DFT results

We ran PBEsol ΔSCF on r2SCAN+rVV10 geometries on a C atom (bonded to 3 H and Si; one of 2 alike) of intact adsorbed SiMe2(NMe2)2 on Rh(111) (clean surface) (coverage 1.01 per nm²) (remark: its lab check passed, but had no case like this; the hole is probably overscreened in this small cell) and found that its BE(C 1s) relative to the Fermi edge with single-line experimental calibration is 284.39 eV. We ran CCSD(T)//ωB97X-D3(BJ) on gaseous MoOCl (name: chlorooxomolybdenum) (remark: not checked against measurements) and found that its vertical ionization potential is 8.47 eV, its IE_ad is 8.35 eV and its vertical electron affinity is 1.44 eV.